Simulation summary

Calculations on a Zn atom (bonded to 4 O; 3.43 Å from the defect) at an O vacancy holding one H (charge +1; as H on metal; the missing O was bonded to 1 In and 3 Zn; nearest metals Zn at 1.8 Å, Zn at 2.0 Å, In at 2.2 Å, Zn at 2.6 Å and Ga at 3.3 Å) in amorphous InGaZnO₄ (a-InGaZnO₄) with HSE06 on r2SCAN geometries (remark: such values missed their lab check; a learned potential made the glass) yield a C_Q(⁶⁷Zn) of 19.8 MHz. Calculations on ML GeSe (structure type: SnS) (nonpolar phase at the polar phase's lattice constants, under -1% biaxial strain) with DFT (r2SCAN) (remark: not checked against measurements; the gap closes away from the polar form, so it's sensitive to the k-mesh) yield an energy difference ΔE relative to the polar phase of 682.60 meV per 4-atom cell. Calculations on the reaction HfCp(NMe2)3 → C11H22HfN3* + H* (by C-H scission; HfCp(NMe2)3 = (cyclopentadienyl)tris(dimethylamido)hafnium) at a full inhibitor layer of bis(dimethylamino)dimethylsilane (bound by SiMe2(NMe2)2 → SiC4H12N* + C2H6N*; 1.3 per nm²), less one molecule per cell, on clean (110) facet of W (1.48 nm² periodic slab, gas held at 10 Pa) with transition-state theory on optB88-vdW//r2SCAN+rVV10 (remark: not checked against measurements; an unconfirmed saddle; assumes that the H is carried off; with estimated vibrations) yield a log₁₀ of the net reaction rate per surface site (s⁻¹) at 150 °C, side reactions ignored of 4.1, a log₁₀ of the net reaction rate per surface site (s⁻¹) at 250 °C, side reactions ignored of 4.1 and a log₁₀ of the net reaction rate per surface site (s⁻¹) at 350 °C, side reactions ignored of 3.8. Calculations on the etch step Cl2(g) → Cl (held as an anion, near the surface but with no covalent bond to it) + Cl (on the site's own Ge and its neighbour Ge), with the surface's Ge-Ge parted (the first reaction of Cl2 near the Ge-Ge back bond of (*Ge)2(*GeCl)GeCl) on Ge(100)-(2×1), with one Cl on each dimer atom (1.28 nm² cell) with r2SCAN+rVV10 (remark: not checked against measurements) yield an E_ads of the reactant prior to reaction (more negative = stronger binding) of -0.19 eV and a ΔE_rxn (separated reactants → product) of -0.20 eV. Calculations on an As substitutional on N in beta-Si₃N₄ (N site type: 3 × Si at mean 1.74 Å, spin polarization 1 μB at q = -1 and 0 μB at q = -2, metastable minimum used for q = -1) with hybrid DFT (HSE06) (remark: one charge is never the lowest (negative U); such barriers missed their lab check, and real ones can be far lower) yield a classical barrier for electron capture at charge state -1 (configuration-coordinate diagram) of 0.34 eV, a ΔE_b for e⁻ capture (Marcus), initial charge state -1 of 0.47 eV and a nonradiative hole capture barrier in the Marcus approximation, charge state -2 before capture of 1.90 eV. With RPBE ΔSCF on r2SCAN+rVV10 geometries, we obtain for a surface Ru atom (bonded to 9 Ru, and to Cl of the adsorbate; level with the adsorbate-free surface's top heavy atom; one of 7 alike) beside the adsorbed product of the step MoOCl4 → MoOCl3* + Cl* on uncovered (0001) face of ruthenium (at a coverage of 0.99/nm²) (remark: its lab check passed, but had no case like this; the product may have lower forms) an E_B(Ru 3d5/2) (E_F = 0, calibrated to one experimental line) of 279.71 eV and a binding energy offset of the ruthenium 3d5/2 photoemission peak from the substrate's own peak of -0.29 eV. With HSE06 on r2SCAN geometries, we obtain for an In atom (bonded to 6 O; 2.66 Å from the defect) (the lower in coupling of 2 such) at an O vacancy holding two H (charge +2; as one H on metal and a hydroxyl; the missing O was bonded to 4 In; nearest metals In at 2.0 Å, In at 2.3 Å, In at 2.4 Å, In at 3.0 Å and In at 3.7 Å) in amorphous In2O3 (remark: such values missed their lab check, which had only other elements; a learned potential made the glass) a C_Q(¹¹⁵In) of -174 MHz. With HSE06 ΔSCF on r2SCAN+rVV10 geometries, we obtain for a C atom (in C4H9S; bonded to 2 H and 2 C; one of 2 alike) of reacted BuSH (split into C4H9S (on Zr) and H (on O)) on hydroxylated m-ZrO₂(-111) slab with 4.5 bridge-bonded OH per nm² of surface (at a coverage of 0.75/nm²) (remark: not checked against measurements; other products may be lower) a core-level C 1s binding-energy shift (relative to C bonded to 2 H and 2 C in gaseous BuSH, 1.52 and 1.53 Å from its heavy neighbours) of -1.50 eV. Calculations on the gas-phase reaction CH3CH(CH3)NHCCH → CH3CHNHCCH + CH3 with ωB97M(2)//PBE0-D3(BJ) (remark: not checked against measurements) yield a Δ_rH(298 K) of 358.1 kJ mol⁻¹. Calculations on an In atom (bonded to 6 O; 2.68 Å from the defect) at interstitial H (charge -1; as a hydroxyl; nearest metals Ga at 2.3 Å, Zn at 2.5 Å, In at 2.7 Å, In at 2.8 Å and Zn at 2.8 Å) in amorphous In-Ga-Zn-O (In:Ga:Zn = 2:1:1) with HSE06 on r2SCAN geometries (remark: such values missed their lab check, which had only other elements; a learned potential made the glass; it may ionize in a larger cell; metals trap two of the electrons, and in HSE06 such forms are almost never as stable as charge +1; includes a lasting rearrangement of the glass) yield a C_Q(¹¹⁵In) of 149 MHz. With r2SCAN-D4//PBE0-D3(BJ), we obtain for the gas-phase reaction Ru(dmpd)2 → Ru(CH3C(CH2)CHC(CH2)CH2)(dmpd) + H (dmpd: 2,4-dimethylpentadienyl) (remark: not checked against measurements) a Δ_rH(298 K) of 364.6 kJ mol⁻¹. With HSE06 ΔSCF, we obtain for an O atom (bonded to 3 Al at 1.77 to 1.93 Å; 1.1 Å into the amorphous Al2O3 from the interface) in a stack of Al₂O₃ on Si₃N₄ (both amorphous) (remark: atoms' shifts narrowly missed their lab check; one small model of the interface) a core-level shift (CLS) of O 1s from its mean binding energy at interior sites of the amorphous Al₂O₃ of -0.89 eV. Calculations on the vaporization of 1/4 Ir₄F₂₀(s) as IrF₅(g) (molecular solid, space group: P21/c, formula units per primitive cell: 2, packing: hypothetical, from the Rh analog) with r2SCAN-D4//rev-vdW-DF2 (remark: the same calculation in rev-vdW-DF2 missed its lab check on differences between like compounds) yield an electronic sublimation energy (no vibrational corrections) of 182.6 kJ mol⁻¹ and a heat of sublimation at 298 K of 177.2 kJ mol⁻¹. Calculations on an O atom (bonded to 3 In and 1 Zn; 2.91 Å from the defect) at an O vacancy (charge 0; the missing O was bonded to 2 In and 1 Zn; nearest metals In at 1.7 Å, Zn at 2.0 Å, In at 2.2 Å, In at 3.1 Å and Zn at 3.8 Å) in amorphous In-Zn-O with In:Zn = 1:1 with LAK on r2SCAN geometries (remark: such values missed their lab check; a learned potential made the glass) yield a ¹⁷O C_Q of 1.63 MHz. Calculations on the gas-phase reaction [Sn(OMe)4]2 → 2 Sn(OMe)4 with a collision-limit estimate on PBE0-D3(BJ) (remark: not checked against measurements) yield a log10 of an upper bound on the high-pressure rate constant in s⁻¹ at 200 °C of 5.4, a log10 of an upper bound on the high-pressure rate constant in s⁻¹ at 300 °C of 8.0 and a log10 of an upper bound on the high-pressure rate constant in s⁻¹ at 400 °C of 9.7. With r2SCAN+rVV10, we obtain for a P4mm BaTiO₃(001) ferroelectric capacitor with SrO-terminated SrRuO₃(001) top and bottom electrodes in short circuit (17 cation-containing layers counted from one interface to the other in the polarization direction, TiO₂ facing the electrodes, film at -0.6% equibiaxial strain, cubic SrRuO₃ perovskite strained into registry with it, atomically abrupt, monodomain) (remark: not checked against measurements) an avg. cation Bader charge, cation plane no. 7 of 2.30 e, an avg. cation Bader charge, cation plane no. 8 of 1.56 e, an avg. cation Bader charge, cation plane no. 9 of 2.30 e, an avg. cation Bader charge, cation plane no. 10 of 1.56 e, an avg. cation Bader charge, cation plane no. 11 of 2.30 e and an avg. cation Bader charge, cation plane no. 12 of 1.56 e. Calculations on the hydrolysis of the Si-Si bond in Si(SiH₃)(OH)F-SiH₃ (a cluster model of silicon) in aqueous solution (associative pathway in pure water, 3 extra explicit H2O) with B3LYP-D4/C-PCM (remark: this method missed its lab check) yield a rise in G at 25 °C evaluated between the same two points as the ωB97M-V barrier of 92.1 kJ mol⁻¹. With r2SCAN+rVV10, we obtain for a Hf atom (in C7H12HfNO2; bonded to 2 O, N and 5 C, and to O of the surface) of the adsorbed product of the step O-Hf(C5H5)(NMe2)2* + H2O2 → O-Hf(C5H5)(NMe2)(OOH)* + HNMe2 (earlier: HfCp(NMe2)3 binds at O-H and loses NMe2 as HNMe2) on α-cristobalite SiO₂(101) slab with single (Q3) silanols at a coverage of 4.9 nm⁻² (at a coverage of 0.61/nm²) (remark: the product may have lower forms) a distance from Hf to its nearest bonded O neighbour of 1.99 angstrom, a longest Hf-O bond distance of 2.23 angstrom, a d(Hf–N) of 2.08 angstrom, a distance from Hf to its nearest bonded C neighbour of 2.49 angstrom, a longest Hf-C bond distance of 2.55 angstrom and an adsorbate–surface Hf–O bond length of 1.99 angstrom. With hybrid DFT (HSE06), we obtain for a Si dangling bond backed by two C and one N near the nitrided SiO2/4H-SiC(11-20) interface (0.6 Å into the 4H-SiC from interface 1, total charge 0, reaction: Si• + HF → Si-F + H) (remark: one path at one site in one model; the products have a lower arrangement; not checked against measurements) a reverse energy barrier of 1.14 eV and an energy of reaction (final minus initial state) of -0.30 eV. With PBE0-D3(BJ), we obtain for the gas-phase reaction TaCl5 → TaCl4 + Cl an initial-state Ta-Cl bond length for the ligand that is lost of 2.313 angstrom, a sum of Wiberg-Mayer bond orders to the leaving ligand of 0.95, an inverse compliance constant of the breaking bond of 227 N/m, a q_Bader(LG), reactant (LG = leaving group) of -0.55 e and an unrelaxed electronic dissociation energy of 439 kJ mol⁻¹. With hybrid DFT (HSE06), we obtain for a W substitutional on Hf in baddeleyite-type HfO₂ (charge -1, spin 3/2, about C1 symmetry, nucleus: O with 2 Hf at 2.03 to 2.11 Å and 1 W at 2.11 Å, 2.11 Å from the atom with the most spin) a ¹⁷O isotropic hyperfine coupling constant of 2.45 MHz, an A_dip(¹⁷O) (A∥ = A_iso + 2A_dip) of 1.34 MHz, a ¹⁷O quadrupole coupling constant of -2.20 MHz, a η_EFG of 0.54, a spin-up minus spin-down electron count in the atom's Voronoi cell of 0.086 electrons and an integrated s spin density inside the atomic PAW sphere of -0.001 electrons. With ωB97X-D3(BJ), we obtain for gaseous SiH3Br⁻ (doublet, anion of: bromosilane) (remark: the ion is at best metastable) a Hirshfeld charge of the silicon atom of -0.05 e, a lowest H Hirshfeld atomic charge of -0.15 e, a highest q_Hirshfeld among the H atoms of -0.12 e, a Hirshfeld charge of the bromine atom of -0.56 e, a Hirshfeld spin population on the Si atom of 0.64 and a least positive Hirshfeld spin population of any hydrogen atom of 0.02. With DFT (r2SCAN), we obtain for a free-standing 0.77 nm thick (100) film of orthorhombic NiSi in Pnma, no. 62 (atomic layers: 12, termination: Si on Ni (both surfaces), as-cut outer layer spacing: 0.87 Å) a N(E_F) of 0.434 states/(eV atom). With LAK ΔSCF on r2SCAN geometries, we obtain for an O atom (neighbours In at 2.05 Å (which has 5 O), In at 2.10 Å (6 O), In at 2.12 Å (6 O)) in amorphous In-Ga-Zn-O (In:Ga:Zn = 5:1:3) (defect-free quenched configuration #3) (remark: not checked against measurements; a learned potential made the glass) an E_B(O 1s) − ⟨E_B(O 1s, defect-free film)⟩ of -0.54 eV. Calculations on the calcium–lanthanum neutral-atom pair in isolation (lowest-energy state found, zero impact parameter, as a function of c.m. collision energy) with scalar-relativistic r2SCAN (remark: not checked against measurements; r2SCAN's free La atom has a configuration that isn't the lowest in CCSD(T)) yield a closest-approach distance at 1 eV of 2.272 angstrom, a closest-approach distance at 3 eV of 2.053 angstrom, a closest-approach distance at 10 eV of 1.767 angstrom, a closest-approach distance at 30 eV of 1.471 angstrom and a closest-approach distance at 100 eV of 1.142 angstrom. With HSE06+D3(BJ)//r2SCAN+rVV10, we obtain for a cluster of 4 Mn atoms on the bare GaN(10-10) surface (most favorable adsorption geometry found, cluster unreacted with the surface) (remark: the same calculation in r2SCAN+rVV10 missed its lab check; a much lower form may have been missed; the flat form isn't level) an average adatom–adatom binding energy per atom of the cluster, isolated-adatom reference (positive = attractive) of 0.18 eV, an E_bind per atom, free-atom reference (positive = stable) of 2.42 eV and a ΔE of fission into supported clusters of size 2 and 2 of 0.76 eV. With r2SCAN-D4//ωB97X-D3(BJ), we obtain for the removal of one bromine atom from an isolated HfBr₃ molecule to leave HfBr₂ (remark: not checked against measurements) a ΔE_diss(0 K) of 4.74 eV. With RPBE, we obtain for a 2-atom Au cluster on Mo(110) (unreacted with the surface) (remark: the same calculation in r2SCAN+rVV10 missed its lab check; the heaped form may be barely stable, or a saddle) an energy of the heaped or upright form less the flat-lying form of 1.57 eV. Calculations on anatase TiO2 with 1 Ca for Ti and 2 Ta for Ti in 16 formula units (lowest arrangement found, stress-free) with DFT (PBEsol) (remark: the same calculation in r2SCAN+rVV10 missed its lab check; the rutile cell can't hold a distortion that may lower it; these methods wrongly put other TiO2 phases below rutile) yield an E − E_rutile of -42.9 meV per formula unit. Calculations on the band of the N-H stretch of hydrogen-bonded NH bonded to three Al (one mode per cell) at the reacting site after the step N-H* + MoO2Cl2 → N-MoO2Cl* + HCl on AlN(10-10) fully covered with Al–NH₂ and N–H groups (one adsorbate per top-layer Al or N) (0.9 nm² supercell) with rev-vdW-DF2 (remark: the product may have lower forms) yield a harmonic vibrational wavenumber ν̃ of 3088 cm⁻¹. With r2SCAN+rVV10, we obtain for one Pb atom on free-standing monolayer 1H-WS2 with two neighbouring empty S columns (remark: not checked against measurements) an out-of-plane migration barrier through the layer from the landing site of 4.33 eV. With B3LYP-D4/C-PCM, we obtain for the intermediate in the aqueous cleavage of the Si-C bond of Si(OH)2F-CH2SiH3 (a cluster model of SiC or SiCO) by acid hydrolysis with H3O⁺ (3 further explicit waters, etchant at 1 mol/L, direct path with no adduct; at this point: with the bond whole) a distance between the central Si and the leaving C of 1.965 angstrom.